First-principles data

Formula  System  Method  Remark  Smallest bonded C–H distance [Å]  max. C-H bond distance [Å]  r(C-N) [Å]  Vertical offset Δz from the highest non-H atom of the pre-adsorption surface [Å]
a-HfO$_{2}$ (6.7 OH/nm²)  C atom (in C7H12HfNO; bonded to 3 H and N; one of 2 alike) of the adsorbed product of the step O-Hf(C5H5)(NMe2)2* + H2O → O-Hf(C5H5)(NMe2)(OH)* + HNMe2 (earlier: HfCp(NMe2)3 binds at O-H and loses NMe2 as HNMe2), adsorbed at an areal density of 0.84/nm²  r2SCAN+rVV10  one small patch, and a learned potential made the glass; the product may have lower forms  1.09  1.10  1.44  3.0